We ran r²SCAN on a vanadium-on-osmium substitution in OsRb₂F₂Br₄ [C2/m] (1 of 4 replaced) and found that its lattice constant a is 11.96 Å, its lattice constant b is 7.526 Å, its lattice constant c is 7.417 Å, its mean distance from the doped site to its 2 nearest neighbours is 1.776 Å and its change in volume per atom is -0.175 %. When an aluminum-on-indium substitution (Al_In) in InCuTe₂ [I4̄2d] (1 of 8 replaced) is calculated with r²SCAN, the substitution energy is -0.18 eV. We ran r2SCAN+D3(BJ) on a neutral germanium vacancy (V_Ge) (site 1 of 2) in HfGe₂SiO₈ [Pm] (supercell of 48 atoms) and found that its net spin moment of the cell is 3.991 μB and its largest spin moment on one atom is 0.705 μB. When Ga₂Zn₂Y [P4/nmm] is calculated with HSE06, the calculated band gap is 0.00 eV. We ran r²SCAN on CuAu₅ [Cmmm] and found that its lattice constant a is 4.001 Å, its lattice constant b is 12.10 Å, its lattice constant c is 4.118 Å, its density is 17.46 g/cm³, its mean distance to the nearest neighbour is 2.799 Å and its shortest distance between two atoms is 2.784 Å. We ran r²SCAN on a cadmium-on-gallium substitution (Cd_Ga) in ordered Mg₂In₂.₅Ga₀.₅ [P4/mmm] (1 of 4 replaced) (remark: doubtful: the k-mesh, or the interpolation on it, may be too coarse) and found that its lattice constant a is 3.240 Å, its lattice constant c is 21.61 Å, its mean distance from the doped site to its 12 nearest neighbours is 3.206 Å and its change in volume per atom is 0.473 %. We ran optB88-vdW on the (112̄0) facet of SnIn₂Au₂Pd₃ [R3m] (11.1 Å thick film) (remark: doubtful: the cells may differ in a second way, such as a distortion that only some of them made, so their differences needn't come from the stated change) and found that its density of states within about 0.2 eV of the Fermi level is 0.368 states/eV per atom. We ran SCAN0 on a neutral tellurium vacancy (V_Te) (next to 5 Pb and 1 Sn) in SnPb₄Se₂Te₃ [Cm] (supercell of 30 atoms) and found that its calculated widest gap near the Fermi level is 1.394 eV and its calculated gap between filled and empty levels is 1.394 eV. When a neutral zinc antisite on the sulfur site (Zn_S) (next to 3 Cr and 1 Zn) in GaZnCr₄S₈ [I4̄m2] (relative to the pure elements, supercell of 28 atoms) is calculated with GGA-PBEsol, the formation energy is 3.62 eV. We ran MACE-MPA-0 (machine-learned potential) on HfNbCSn [P3̄m1] and found that its lowest optical phonon at the zone centre (negative if imaginary) is 58.35 cm⁻¹. When a bismuth-on-arsenic substitution (Bi_As) in Cu₃AsTe₄ [I4̄2m] (1 of 4 replaced) is calculated with GGA-PBEsol, the density of states within about 0.4 eV of the Fermi level is 0.449 states/eV per atom. When a zinc-on-gallium substitution (Zn_Ga) (site 5 of 6) in AlGa₆Sb₇ [P1] (1 of 12 replaced) is calculated with LDA (remark: doubtful: it includes the strain energy of another functional's geometry), the substitution energy is 0.34 eV. When the (010) facet of Mn₆V₅Ge [Cmmm] (12.0 Å thick film) is calculated with BEEF-vdW (remark: doubtful: it includes the strain energy of another functional's geometry), the surface energy is 2.64 J/m². We ran GGA-PBEsol on the (010) facet of Cu₂Cs₂SSe [Amm2] (10.7 Å thick film) and found that its surface energy is 0.26 J/m². When a neutral niobium vacancy (V_Nb) in ordered Ta₁.₇₅Nb₀.₂₅N [P3m1] (relative to the pure elements, supercell of 48 atoms) is calculated with r²SCAN, the formation energy is 2.62 eV. When Sb₂Te₂SeS [P1̄] is calculated with r²SCAN (remark: doubtful: this method may have relaxed the cell to another structure than the given one), the bulk modulus is 11 GPa. We ran GGA-PBEsol on a neutral Mg vacancy (next to 4 S) in Mg2Cd2S3Se [Cm] (32-atom cell, from the pure elements) (remark: doubtful) and found that its formation energy is 5.75 eV. We ran GGA-PBEsol on ordered La₂S₀.₅Se₂.₅ [Immm] and found that its formation energy is -1.95 eV per atom. When the (100) facet of SrTe₂ [I4/mcm] (6.9 Å thick film) is calculated with HSE06, the electron affinity is 3.61 eV. We ran HSE06+D3(BJ) on VMoNb₂S₈ [Pmm2] and found that its largest spin moment on one atom is 1.418 μB. When the (001) facet of Np₂Se₅ [P4₂/nmc] (5.2 Å thick film) is calculated with GGA-PBEsol, the mean distance to the nearest neighbour is 2.689 Å, the distance between the film's outermost nuclei is 3.312 Å and the shortest distance between two atoms is 2.583 Å. When Ga₂Al₂InSb₅ [Imm2] is calculated with LDA, the mean electron effective mass is 0.04 electron masses. We ran optB88-vdW on Hf3S2SeTe3 [P31m] (remark: without LO-TO splitting) and found that its highest zone-center phonon frequency is 271 cm⁻¹. We ran r2SCAN+rVV10 on the (311) facet of NiSi₂ [Fm3̄m] (9.8 Å thick film) and found that its density of states within about 0.2 eV of the Fermi level is 0.257 states/eV per atom.